Calculated properties

r2SCAN meta-GGA run on Ti₃NbSb₂P₂ in No. 156 finished: average volume per atom = 18 A^3/atom